tetragonal MgSnBi2 in I-42d, Pb_{Sn} defect, x_Pb = 10% by HSE06 (remark: doubtful: the k-points may have missed a band edge, or a crossing of bands) → calculated gap between the highest occupied and lowest unoccupied levels 0.176 eV
Sr2Pd in Pnma, (001) surface, 19.3 Å film by r2SCAN+SOC (remark: doubtful: it includes the strain energy of another functional's geometry) → E_surf 0.41 J/m^2